Formula; Space group; Case; Functional; Principal ¹⁴N hyperfine value (smallest in size) [MHz]; Principal ¹⁴N hyperfine value (middle in size) [MHz]; Principal ¹⁴N hyperfine value (largest in size) [MHz]; Core-polarization part of the isotropic ¹⁴N hyperfine coupling [MHz]
wurtzite AlN; P6₃mc, no. 186; complex formed by calcium incorporated on the aluminum sublattice and a hydrogen interstitial defect (Ca_Al–Hᵢ), charge +1, spin 1/2, about C1 symmetry, nucleus: N with 4 Al at 1.85 to 1.90 Å, 2.82 Å from the atom with the most spin; HSE06; 0.01; 0.03; 9.69; -3.07